Computed values

## C [R-3m], shear strain of +2.4% between the [1-100] and [0001] directions
GFN1-xTB (tight binding) results
remark: doubtful: the k-mesh, or the interpolation on it, may be too coarse; without LO-TO splitting
highest zone-center phonon: 1516 cm⁻¹
measured: unstrained C (diamond, Fd-3m): highest zone-centre phonon = 1331 cm⁻¹ (Raman)